Q: What does PBEsol give for a slab cut parallel to the (100) plane of Mo2SiGe (around 10 Å in thickness)?
A: The work function is 4.34 eV.